Computed values

Formula, Symmetry, Case, Functional, Result
V3Mo5N8, P-3m1, "B substituting for N (next to 3 Mo and 3 V), 1 in 16", DFT (r2SCAN), unit cell dimension a 5.642 Å; lattice parameter c 5.535 Å; avg. dopant–NN distance (6 neighbors) 2.156 Å; relative change in volume per atom 0.819 %
monoclinic ScY4Se7, Cm, -, DFT (r2SCAN), unit cell dimension a 13.17 Å; b 3.932 Å; lattice parameter c 12.05 Å